Simulation summary

Compound  Space group  Method  Result
TlKCsCl3  #11  r2SCAN+rVV10  mean Bader basin volume (Cs) 37.9 Å³; mean Bader basin volume (K) 21.8 Å³; mean Bader basin volume (Tl) 34.6 Å³; mean Bader basin volume (Cl) 36.1 Å³
C9H5BrO2  #4  r2SCAN+rVV10  mean Bader basin volume (C) 9.7 Å³; mean Bader basin volume (H) 5.9 Å³; mean Bader basin volume (O) 15.9 Å³; mean Bader basin volume (Br) 33.2 Å³
Al2PtMg  #63  r2SCAN meta-GGA  mean Bader basin volume (Mg) 6.3 Å³; mean Bader basin volume (Pt) 39.0 Å³; mean Bader basin volume (Al) 11.7 Å³
Sn2AgAs3  #9  r2SCAN+rVV10  mean Bader basin volume (Ag) 23.8 Å³; mean Bader basin volume (Sn) 25.6 Å³; mean Bader basin volume (As) 29.7 Å³
PuCs2O2Br4  #14  r2SCAN+U  mean Bader basin volume (Cs) 39.3 Å³; mean Bader basin volume (Pu) 16.5 Å³; mean Bader basin volume (O) 17.9 Å³; mean Bader basin volume (Br) 42.4 Å³
C10H20N2O2  #2  r2SCAN+rVV10  mean Bader basin volume (C) 7.9 Å³; mean Bader basin volume (H) 6.5 Å³; mean Bader basin volume (O) 16.5 Å³; mean Bader basin volume (N) 13.2 Å³
C3H7Br2NO2Pb  #14  r2SCAN+rVV10  mean Bader basin volume (N) 12.6 Å³; mean Bader basin volume (H) 4.7 Å³; mean Bader basin volume (Pb) 23.5 Å³; mean Bader basin volume (C) 7.3 Å³; mean Bader basin volume (O) 15.7 Å³; mean Bader basin volume (Br) 38.4 Å³
Bi2Ge3S6  #160  r2SCAN+rVV10  mean Bader basin volume (Bi) 21.8 Å³; mean Bader basin volume (Ge) 18.3 Å³; mean Bader basin volume (S) 25.7 Å³
IrCs4O4  #12  r2SCAN meta-GGA  mean Bader basin volume (Cs) 34.7 Å³; mean Bader basin volume (Ir) 20.2 Å³; mean Bader basin volume (O) 16.1 Å³
CuPaSi  #194  r2SCAN meta-GGA  mean Bader basin volume (Pa) 21.4 Å³; mean Bader basin volume (Cu) 15.3 Å³; mean Bader basin volume (Si) 18.1 Å³
Ga2Mg3Ba2  #12  r2SCAN meta-GGA  mean Bader basin volume (Ba) 32.2 Å³; mean Bader basin volume (Mg) 13.9 Å³; mean Bader basin volume (Ga) 52.7 Å³
C10H10O2S2  #4  r2SCAN+rVV10  mean Bader basin volume (C) 10.7 Å³; mean Bader basin volume (H) 6.1 Å³; mean Bader basin volume (O) 17.8 Å³; mean Bader basin volume (S) 16.8 Å³
Ca2Si  #194  r2SCAN meta-GGA  mean Bader basin volume (Ca) 15.7 Å³; mean Bader basin volume (Si) 46.5 Å³
RbCuZrTe2S  Cmcm  r2SCAN+rVV10  mean Bader basin volume (Rb) 26.4 Å³; mean Bader basin volume (Cu) 13.9 Å³; mean Bader basin volume (Zr) 14.2 Å³; mean Bader basin volume (Te) 40.2 Å³; mean Bader basin volume (S) 26.1 Å³
Zn2PdCa  #63  r2SCAN meta-GGA  mean Bader basin volume (Ca) 13.7 Å³; mean Bader basin volume (Pd) 23.5 Å³; mean Bader basin volume (Zn) 18.9 Å³
AlOsNbMg  #216  r2SCAN meta-GGA  mean Bader basin volume (Mg) 5.1 Å³; mean Bader basin volume (Nb) 15.7 Å³; mean Bader basin volume (Os) 32.5 Å³; mean Bader basin volume (Al) 8.9 Å³